Calculated properties

NiCuGaGe in #26 by r²SCAN -> atomic volume 13.8 Å3/atom
PbGeO4 in Pbcn by r²SCAN -> atomic volume 11.5 Å3/atom
YSbTe in #129 by r²SCAN -> atomic volume 28.3 Å3/atom
La2TaO4(PO4) in #4 by HSE06 -> atomic volume 13.8 Å3/atom